DFT results

single Pd adatom on hydroxylated monoclinic HfO2(-111), with 2.3 terminal OH and 2.3 bridging OH per nm², unreacted with the surface; rev-vdW-DF2 (remark: the same calculation in r2SCAN+rVV10 missed its lab check); adatom adsorption energy vs. free atom, sign chosen so that positive means bound: 2.37 eV